Simulation summary

When a neutral vanadium antisite on the tungsten site (next to 5 V and 9 W) in V3W5 [P4/mmm] (supercell of 32 atoms) is calculated with r²SCAN+D3(BJ), the mean density of states in a window of roughly ±0.4 eV centred on EF is 0.668 states/eV per atom. When a neutral cobalt antisite on the boron site (site 2 of 2) in MgScCo4B4 [P4/mmm] (supercell of 40 atoms) is calculated with TASK, the mean density of states in a window of roughly ±0.4 eV centred on EF is 0.448 states/eV per atom. We ran TM on the neutral carbon vacancy (next to 4 Si) in SnSi4C [Cm] (supercell of 36 atoms) and found that its mean density of states in a window of roughly ±0.4 eV centred on EF is 0.202 states/eV per atom. When rubidium replacing barium (site 1 of 2) in 9R-BaRuO3 [R-3m] (16.7% Rb doping) is calculated with GGA-PBEsol, the mean density of states in a window of roughly ±0.4 eV centred on EF is 0.576 states/eV per atom. We ran r²SCAN on YAu3 [Pmmn] and found that its mean density of states in a window of roughly ±0.4 eV centred on EF is 0.329 states/eV per atom. We ran GGA-PBEsol on Sb substituting for Ge in Ni2Ge [P63/mmc] (1 in 12) and found that its mean density of states in a window of roughly ±0.4 eV centred on EF is 0.579 states/eV per atom. When Ti substituting for Sb in famatinite Cu3SbS4 [I-42m] (1 in 4) is calculated with r²SCAN, the mean density of states in a window of roughly ±0.4 eV centred on EF is 0.395 states/eV per atom. When lithium replacing platinum in L11 PtCu [R-3m] (on 1 of 16 sublattice sites) is calculated with SG4, the mean density of states in a window of roughly ±0.4 eV centred on EF is 0.528 states/eV per atom. We ran r²SCAN+SOC on a neutral gold antisite on the silver site (10-fold site) in Au8Ag3Ga2 [Cmmm] (supercell of 26 atoms) and found that its mean density of states in a window of roughly ±0.4 eV centred on EF is 0.302 states/eV per atom. When silver replacing magnesium in CaMgGa2 [P4/mmm] (on 1 of 8 sublattice sites) is calculated with GGA-PBEsol, the mean density of states in a window of roughly ±0.4 eV centred on EF is 0.339 states/eV per atom. When magnesium replacing nickel in MnNiN2 [I-42d] (on 1 of 8 sublattice sites) is calculated with HSE (remark: doubtful: the cells may differ in a second way, such as a distortion that only some of them made, so their differences needn't come from the stated change), the mean density of states in a window of roughly ±0.4 eV centred on EF is 0.406 states/eV per atom. When a neutral aluminum antisite on the platinum site in Sc2Pt3Al [R-3m] (supercell of 24 atoms) is calculated with HSE, the mean density of states in a window of roughly ±0.4 eV centred on EF is 0.371 states/eV per atom. When the neutral tantalum vacancy (site 1 of 2) in ordered Ta0.6Nb0.4C [Immm] (supercell of 50 atoms) is calculated with BEEF-vdW, the mean density of states in a window of roughly ±0.4 eV centred on EF is 0.309 states/eV per atom. We ran HSE on TiV8Mo3 [P3m1] and found that its mean density of states in a window of roughly ±0.4 eV centred on EF is 0.447 states/eV per atom. We ran HSE on zirconium replacing platinum (10-fold site) in Pt3Ge2 [Cmcm] (on 1 of 18 sublattice sites) and found that its mean density of states in a window of roughly ±0.4 eV centred on EF is 0.274 states/eV per atom. When a neutral aluminum antisite on the hafnium site in ordered HfGa0.5Al1.5 [R-3m] (supercell of 24 atoms) is calculated with GGA-PBEsol, the mean density of states in a window of roughly ±0.4 eV centred on EF is 0.385 states/eV per atom.